DFT results

formula  system  functional  remark  result
Zn4 cluster on Ru(0001)  most stable isomer not lying flat on the surface  r2SCAN+rVV10  the program warned about an electronic state  r<sub>min</sub>(Zn-Zn) within the cluster 2.49 Å; minimum distance to surface Ru atoms 2.53 Å; net Bader charge of the cluster 0.49 e; net Hirshfeld spin moment of the cluster 0.0 μ_B; E<sub>adh</sub>, frozen free-cluster reference (positive = bound) 6.28 eV
a 4-atom Zn cluster on bare AlN(10-10)  lowest flat-lying form  r2SCAN+rVV10  -  r<sub>min</sub>(Zn-Zn) within the cluster 2.42 Å; minimum distance to surface N atoms 1.99 Å; net Bader charge of the cluster 0.45 e; net Hirshfeld spin moment of the cluster 0.4 μ_B; E<sub>adh</sub>, frozen free-cluster reference (positive = bound) 4.18 eV
Zn_2 cluster on monolayer WSe<sub>2</sub>  most stable isomer not lying flat on the surface  r2SCAN+rVV10  -  r<sub>min</sub>(Zn-Zn) within the cluster 2.89 Å; minimum distance to surface Se atoms 3.33 Å; net Bader charge of the cluster 0.10 e; net Hirshfeld spin moment of the cluster 0.0 μ_B; E<sub>adh</sub>, frozen free-cluster reference (positive = bound) 0.23 eV
clean Ti-terminated TiN(111) surface with an adsorbed Zn_2 cluster  most stable isomer not lying flat on the surface  GGA-PBEsol  the program warned about an electronic state; the slab's magnetism may be an artefact  r<sub>min</sub>(Zn-Zn) within the cluster 2.45 Å; minimum distance to surface Ti atoms 2.63 Å; net Bader charge of the cluster -0.46 e; net Hirshfeld spin moment of the cluster 0.0 μ_B; E<sub>adh</sub>, frozen free-cluster reference (positive = bound) 2.51 eV